BaMg2Sb2 (P-3m1)
functional: diffusion Monte Carlo on cohesion (with LDA's fixed nodes, against r2SCAN+rVV10)
correction by diffusion Monte Carlo to the cohesive energy: -0.29 eV per atom

monoclinic ScB3O6 (C2)
functional: diffusion Monte Carlo on cohesion (with LDA's fixed nodes, against r2SCAN)
correction by diffusion Monte Carlo to the cohesive energy: -0.02 eV per atom

AlSiTe (R-3m)
functional: diffusion Monte Carlo on cohesion (with LDA's fixed nodes, against r2SCAN)
correction by diffusion Monte Carlo to the cohesive energy: 0.06 eV per atom

orthorhombic LiRbO (Pnma)
functional: diffusion Monte Carlo on cohesion (with LDA's fixed nodes, against r2SCAN)
correction by diffusion Monte Carlo to the cohesive energy: 0.09 eV per atom

Sr2(CN2)Br2 (C2/m)
functional: diffusion Monte Carlo on cohesion (with LDA's fixed nodes, against r2SCAN)
correction by diffusion Monte Carlo to the cohesive energy: 0.02 eV per atom

tetragonal Sr5B4SeO14 (P4/mnc)
functional: diffusion Monte Carlo on cohesion (with LDA's fixed nodes, against r2SCAN)
correction by diffusion Monte Carlo to the cohesive energy: -0.09 eV per atom

zinc-blende AlP (F-43m)
functional: diffusion Monte Carlo on cohesion (with LDA's fixed nodes, against r2SCAN)
correction by diffusion Monte Carlo to the cohesive energy: -0.06 eV per atom

monoclinic Rb2AsS3 (P21/c)
functional: diffusion Monte Carlo on cohesion (with LDA's fixed nodes, against r2SCAN)
correction by diffusion Monte Carlo to the cohesive energy: -0.02 eV per atom

rhombohedral LiPF6 (R-3)
functional: diffusion Monte Carlo on cohesion (with LDA's fixed nodes, against r2SCAN+rVV10)
correction by diffusion Monte Carlo to the cohesive energy: -0.01 eV per atom

monoclinic Ba2CaP2O8 (C2/m)
functional: diffusion Monte Carlo on cohesion (with LDA's fixed nodes, against r2SCAN)
correction by diffusion Monte Carlo to the cohesive energy: -0.11 eV per atom

rhombohedral LiSbTeO6 (R3)
functional: diffusion Monte Carlo on cohesion (with LDA's fixed nodes, against r2SCAN)
correction by diffusion Monte Carlo to the cohesive energy: -0.13 eV per atom

monoclinic ordered Ba0.75Sr0.25I2 (Pm)
functional: diffusion Monte Carlo on cohesion (with LDA's fixed nodes, against r2SCAN)
correction by diffusion Monte Carlo to the cohesive energy: 0.13 eV per atom

bridgmanite (MgSiO3) (Pnma)
functional: diffusion Monte Carlo on cohesion (with LDA's fixed nodes, against r2SCAN)
correction by diffusion Monte Carlo to the cohesive energy: -0.01 eV per atom

monoclinic SrNaPS4 (P21/m)
functional: diffusion Monte Carlo on cohesion (with LDA's fixed nodes, against r2SCAN+rVV10)
correction by diffusion Monte Carlo to the cohesive energy: -0.20 eV per atom

monoclinic RbBS3 (P21/c)
functional: diffusion Monte Carlo on cohesion (with LDA's fixed nodes, against r2SCAN)
correction by diffusion Monte Carlo to the cohesive energy: -0.01 eV per atom

CsCl-type MgO
functional: diffusion Monte Carlo on cohesion (with LDA's fixed nodes, against r2SCAN)
correction by diffusion Monte Carlo to the cohesive energy: -0.11 eV per atom

monoclinic Na3BS3 (C2/c)
functional: diffusion Monte Carlo on cohesion (with LDA's fixed nodes, against r2SCAN+rVV10)
correction by diffusion Monte Carlo to the cohesive energy: -0.11 eV per atom

triclinic Ba3Te4O11 (P-1)
functional: diffusion Monte Carlo on cohesion (with LDA's fixed nodes, against r2SCAN+rVV10)
correction by diffusion Monte Carlo to the cohesive energy: -0.33 eV per atom

monoclinic Mg3Se2S (Cc)
functional: diffusion Monte Carlo on cohesion (with LDA's fixed nodes, against r2SCAN)
correction by diffusion Monte Carlo to the cohesive energy: -0.02 eV per atom

orthorhombic CaLiSb (Pnma)
functional: diffusion Monte Carlo on cohesion (with LDA's fixed nodes, against r2SCAN+rVV10)
correction by diffusion Monte Carlo to the cohesive energy: -0.23 eV per atom

beta-TeO3
functional: diffusion Monte Carlo on cohesion (with LDA's fixed nodes, against r2SCAN)
correction by diffusion Monte Carlo to the cohesive energy: -0.38 eV per atom

monoclinic B18H16S2 (P21/c)
functional: diffusion Monte Carlo on cohesion (with LDA's fixed nodes, against r2SCAN)
correction by diffusion Monte Carlo to the cohesive energy: -0.09 eV per atom

hexagonal SrP (P-62m)
functional: diffusion Monte Carlo on cohesion (with LDA's fixed nodes, against r2SCAN+rVV10)
correction by diffusion Monte Carlo to the cohesive energy: -0.34 eV per atom

B2O3-II
functional: diffusion Monte Carlo on cohesion (with LDA's fixed nodes, against r2SCAN)
correction by diffusion Monte Carlo to the cohesive energy: -0.01 eV per atom